{"formula": "Y-Pd-Au-Ag compound YPdAuAg", "sg": "I4̄m2", "xc": "MS1", "electronic DOS in a window of about ±0.2 eV centered on the Fermi energy [states/eV per atom]": 0.473, "mean Fermi speed [10⁵ m/s]": 4.897}
{"formula": "Ti-Co-Ga compound Ti₂CoGa", "sg": "P4/mmm", "case": "(110)-oriented surface, 7.8 Å film", "xc": "DFT (LDA)", "electronic DOS in a window of about ±0.2 eV centered on the Fermi energy [states/eV per atom]": 1.098}
{"formula": "Ni-Cu compound NiCu₄", "case": "(110)-oriented film, about 8 Å thick ({210} on the underlying cubic axes), with Co for the outermost Cu", "xc": "DFT-PBEsol", "electronic DOS in a window of about ±0.2 eV centered on the Fermi energy [states/eV per atom]": 1.216, "degree of spin polarisation around EF [%]": -68.79, "largest local spin magnetic moment μ_spin [Bohr magnetons]": 1.925}
{"formula": "Ti-Pd-Al compound TiPdAl", "sg": "P6₃/mmc", "case": "(101̄0)-oriented surface, 15.4 Å film", "xc": "hybrid DFT (HSE06)", "electronic DOS in a window of about ±0.2 eV centered on the Fermi energy [states/eV per atom]": 0.596}